r²SCAN+rVV10 run on F₆Te (R-3, rhombohedral) finished: theoretical energy gap = 5.64 eV
r²SCAN run on Cu₂Ga₂Zn₃ (Ibam, orthorhombic) finished: theoretical energy gap = 0.00 eV
r²SCAN+rVV10 run on CaPbMgI6 (P312) finished: theoretical energy gap = 3.50 eV
HSE run on ordered Mg₀.₈Cd₀.₂O (C2/m, monoclinic) finished: theoretical energy gap = 4.46 eV